Simulation summary

YPtBi [F-43m], neutral Bi interstitial, 24-atom cell, from the pure elements by GGA-PBE (remark: doubtful) => E_form 3.62 eV
InGaN₂ [Pmc2₁], v_In⁰ defect, relative to the pure elements, supercell of 32 atoms by RPBE (remark: doubtful: it includes the strain energy of another functional's geometry) => E_form 5.13 eV
GaIn₂P₂As [P3m1], v_Ga⁰ defect, relative to the pure elements, supercell of 24 atoms by SevenNet-0 (machine-learned potential) => E_form 2.25 eV
NbWS₂Se₂, v_Se⁰ defect (next to 2 Nb and 1 W) in a sheet, relative to the pure elements, supercell of 36 atoms by GGA-PBEsol => E_form 2.48 eV
Hf₃NbO₈ [Pmm2], Hᵢ⁰ defect, relative to the pure elements, supercell of 24 atoms by SevenNet-l3i5 (machine-learned potential) => E_form 1.19 eV
SrCaTi2O6 [I-42m], neutral Ti-on-Ca antisite, 40-atom cell, from the pure elements by AM05 (remark: doubtful: it includes the strain energy of another functional's geometry) => E_form 2.93 eV
NiTi₂ [Fm3̄m], v_Ti⁰ defect, 24-atom simulation cell, Ni-rich chemical potentials by PET-OMat-S (machine-learned potential) => E_form 1.11 eV
Ti2Co3Al3 [P-4m2], neutral Ti vacancy (next to 8 Al and 4 Co), 32-atom cell, from the pure elements by PET-OMAD-S (machine-learned potential) => E_form 1.54 eV
NiCuAl2 [P4/mmm], neutral Cu-on-Ni antisite, 32-atom cell, from the pure elements by GGA-PBE => E_form 1.08 eV
TaNbCN [Pm], neutral Nb vacancy (site 1 of 3), 24-atom cell, from the pure elements by PET-OMat-S (machine-learned potential) => E_form 1.23 eV
NaBi [P4/mmm], neutral Na vacancy, 32-atom cell, Bi-rich by GGA-PBE => E_form 0.38 eV
ZnH₂O₂, v_H⁰ defect in a sheet, relative to the pure elements, supercell of 35 atoms by SevenNet-l3i5+D3(BJ) (machine-learned potential) => E_form 2.67 eV